Computed values

compound & symmetry & system & method & remark & result \\
\hline
V_O defect in amorphous In-Ga oxide, In/Ga = 1/5 & - & Fermi level at the conduction band minimum, against ½O2 & r²SCAN & a learned potential made the glass; not checked against measurements & standard deviation over samples of the lowest formation energy plus long-range migration barrier (charge +2) 0.17 eV \\
ordered Hf$_{0.5}$Zr$_{0.5}$O$_{2}$ & #7 & interstitial nitrogen atom (N$_\text{i}$), polar orthorhombic phase, Hf and Zr in alternate (001) planes, charge -3, on the O site with 2 Zr at 2.04 to 2.16 Å and 1 Hf at 2.13 Å, atom: Hf with 6 O at 2.04 to 2.37 Å and 1 N at 2.07 Å, 2.1 Å from the defect & r²SCAN & metastable, as the same atoms form a lower defect & Bader charge of Hf (ground state) 2.59 e; change in the Bader charge of Hf (from the perfect crystal) -0.07 e \\